Computed values

Formula; Case; Method; Remark; Thermochemical threshold energy at 0 K [eV]
electron attachment to an isolated SiH3(NSi2H6) molecule with dissociation into neutral SiH3 and the NSi2H6⁻ anion; -; B2GP-PLYP-D3(BJ)//ωB97X-D3(BJ); not checked against measurements; 1.76
reaction SiF3(OAc)(g) + e⁻ → SiF2(OAc)⁺(g) + F(g) + 2e⁻; -; ωB97M-V//ωB97X-D3(BJ); not checked against measurements; 13.32
dissociative ionization of gaseous MoBr(CO)2 by electron impact to give MoBr(CO) + CO⁺ + 2 e⁻; -; ωB97M-V//ωB97X-D3(BJ); "not checked against measurements; a ground state's spin is unsure"; 15.38
gas-phase electron-impact dissociative ionization TeI3 + e⁻ → I⁺ + TeI2 + 2e⁻; -; PBE0-D3(BJ)//ωB97X-D3(BJ); not checked against measurements; 11.17
dissociative electron attachment to gas-phase ReBr2 yielding ReBr⁻ + Br; -; B2GP-PLYP-D3(BJ)//ωB97X-D3(BJ); not checked against measurements; 2.23
gas-phase dissociative ionization e⁻ + Pt(MeCp)Me2 → PtMe2 + MeCp⁺ + 2 e⁻; -; B2GP-PLYP-D3(BJ)//ωB97X-D3(BJ); "not checked against measurements; a ground state's spin is unsure"; 10.28
the gas-phase ion-pair formation e⁻ + InF3(thf) → InF2(thf)⁺ + F⁻ + e⁻; thf: tetrahydrofuran; r²SCAN-D4//ωB97X-D3(BJ); not checked against measurements; 8.67
electron-impact ion-pair formation from gas-phase PtBr(CO)2 giving Pt(CO)2⁺ and Br⁻; -; ωB97M-V//ωB97X-D3(BJ); not checked against measurements; 7.09
the gas-phase dissociative ionization e⁻ + PtOCl → PtCl + O⁺ + 2 e⁻; -; PBE0-D3(BJ)//ωB97X-D3(BJ); "not checked against measurements; a ground state's spin is unsure"; 17.78
gas-phase electron-impact dissociative ionization CF3CH2I + e⁻ → F⁺ + CH2ICF2 + 2e⁻; parent molecule: 1,1,1-trifluoro-2-iodoethane; PBE0-D3(BJ)//ωB97X-D3(BJ); -; 22.42
the gas-phase dissociative ionization e⁻ + C6F12O → CF3CFC(O)CF2CF3 + CF3⁺ + 2 e⁻; parent molecule: perfluoro(2-methyl-3-pentanone); ωB97M-V//ωB97X-D3(BJ); -; 12.34
gas-phase dissociative electron attachment e⁻ + nPrCHO → nPr + HCO⁻; parent molecule: butanal; ωB97M-V//ωB97X-D3(BJ); not checked against measurements; 3.19